Calculated properties

At the PBE0-D3(BJ)//ωB97X-D3(BJ) level, gaseous AlCl(NMe2)2 (name: chlorobis(dimethylamido)aluminium) shows a vertical ionization energy of 7.84 eV.